Experimentally, unstrained In2O3 (Ia-3) has an electron mass of 0.3 m_e (density-of-states). DFT-PBE predicts that Rh2O3(III)-type indium sesquioxide ((001) in-plane biaxial strain of +3%, no out-of-plane cell relaxation) has an effective mass of electrons of 0.11 m_e.